compound	space group	system	theory	remark	result
PdNiSi₂	P2₁/m, monoclinic	(010) surface plane, film thickness 5.1 Å	GGA-PBE	-	average nearest-neighbour interatomic distance 2.289 Å; height difference between the highest and lowest nuclei in the film 3.376 Å; smallest interatomic separation 2.228 Å
Si₂SnC	P31m, trigonal	-	PET-MAD-S 1.6 (machine-learned potential)	-	arithmetic mean of the Voigt and Reuss shear moduli 69.45 GPa; Young's modulus E in the Hill approximation 172.6 GPa; elastic stiffness coefficient c11 207.4 GPa; elastic stiffness coefficient c12 64.00 GPa; elastic stiffness coefficient c13 56.58 GPa; elastic stiffness coefficient c33 236.1 GPa
WC-type NbN	-	(112̄0) surface plane, film thickness 10.3 Å	GGA-PBEsol	-	E_surf 3.21 J m⁻²
TiIrSi₂	Pmn2₁, orthorhombic	(100) surface plane, film thickness 3.9 Å	GGA-PBE	-	E_surf 1.45 J m⁻²
Co₃PdGeSi₃	R3, rhombohedral	Zn replacing Ge, site fraction 1/4	AM05	doubtful: it includes the strain energy of another functional's geometry	substitutional energy -0.44 eV
Li₂AgCl₃	Immm, orthorhombic	(010) surface plane, film thickness 13.1 Å	PW91	doubtful: it includes the strain energy of another functional's geometry	E_surf 0.08 J m⁻²
MnFeNi₂	I4̄m2, tetragonal	-	MACE-MPA-0 (machine-learned potential)	-	elastic stiffness coefficient c44 115.5 GPa
lautite (CuAsS)	Pnma	-	PBE+D4	-	N(E) within ~0.4 eV of E_F 0.103 states/eV per atom